Computed values

DFT (PBEsol) predicts that Cd2 Hg2 Mg1 Se5 in R3m has a formation energy of -0.54 eV atom⁻¹.
revTPSS predicts that Au1 Ir2 Zr1 in P4/mmm (+2% uniaxial strain along [001], other dimensions held) has a density of states within about 0.2 eV of the Fermi energy of 0.793 states/eV per atom and an avg. Fermi velocity vF of 3.226 10⁵ m/s.